Simulation summary

r2SCAN meta-GGA run on ordered W0.5Mo0.5O3 (P4/mmm), under 5 GPa pressure finished: calculated band gap Eg = 0.2 eV
DFT-LDA run on CsAlSiO4 (Pnc2) finished: calculated band gap Eg = 4.1 eV